Crystal	Symmetry	Theory	Remark	ΔH_mix relative to CaPbS2 (R-3m) and BaPbS2 (R-3m) [meV atom⁻¹]
Pb3Ca2BaS6	C2/m	B1WC	doubtful: it includes the strain energy of another functional's geometry	12.71